{"formula": "Ga3AlN4", "sg": "#215", "xc": "DFT (r2SCAN)", "remark": "signs depend on the cell's orientation", "piezoelectric strain coefficient (d14) [pC/N]": 2.3}
{"formula": "GeAsP", "sg": "#4", "xc": "r2SCAN+rVV10 and r2SCAN", "remark": "signs depend on the cell's orientation", "piezoelectric strain coefficient (d34) [pC/N]": -1.1, "piezoelectric strain coefficient (d36) [pC/N]": 0.6}